Calculations on Zn<sub>4</sub>S<sub>2</sub>SeTe (P3m1, No. 156) (P3m1-type order, 10% pairs of dissimilar atoms) with PET-MAD-S 1.6+D3(BJ) (machine-learned potential) yield a relative energy taking the P3m1 atomic ordering with 20% unlike-species pairs as zero of 0.090 meV/atom. Calculations on SiSSe (P3m1, No. 156) ([1-100], [0001] shear strain component = +2.25%) with PET-OMat-S+D3(BJ) (machine-learned potential) yield an E<sub>strained</sub> − E<sub>unstrained</sub> of 0.262 meV/atom and a shear stress τ of 0.124 GPa. Calculations on ErCoAgB<sub>2</sub> (I-4m2, No. 119) with r2SCAN (remark: doubtful: it includes the strain energy of another functional's geometry) yield a ΔE<sub>f</sub> of 0.00 eV per atom. Calculations on Zr<sub>2</sub>FeAu<sub>3</sub> (R-3m, No. 166) with r2SCAN (remark: doubtful) yield a DOS near E<sub>F</sub> (about ±0.2 eV) of 0.869 states/eV per atom. Calculations on Sr<sub>2</sub>ZrTiO<sub>6</sub> (P4mm, No. 99) (under an applied pressure of 6 GPa) with PW91+U yield a theoretical bandgap energy of 3.00 eV. With PBEsol, we obtain for Ge<sub>3</sub>C (R3m, No. 160) (remark: doubtful: it includes the strain energy of another functional's geometry) a ΔE<sub>f</sub> of 0.56 eV per atom. Calculations on Mn<sub>2</sub>SeTe (P-6m2, No. 187) with SevenNet-l3i5 (machine-learned potential) yield a B<sub>0</sub> of 55 GPa. Calculations on plumbous bromide (Pnma, No. 62) (-1% [100] uniaxial strain) with rev-vdW-DF2 yield an E<sub>strained</sub> − E<sub>unstrained</sub> of 0.265 meV/atom and a uniaxial stress (tension positive) of -0.201 GPa. Calculations on Sn<sub>2</sub>GeSiO<sub>8</sub> (Cmm2, No. 35) with HSE06@PBE yield a theoretical smallest valence-to-conduction band gap at the same k-point of 3.314 eV. Calculations on Cs<sub>2</sub>PbSnCl<sub>6</sub> (P4/m, No. 83) with RPBE yield a ΔE<sub>f</sub> of -1.74 eV per atom. Calculations on AgSrLaTeO6 (F-43m) (on the lattice of AgBaLaTeO6) with PBEsol yield a theoretical bandgap energy of 0.00 eV. Calculations on a two-dimensional crystal of Ta<sub>4</sub>SeTe (+1.5% in-plane uniaxial strain perpendicular to the shortest lattice vector) with PBEsol yield an E<sub>vac</sub> − E<sub>F</sub> of 3.91 eV.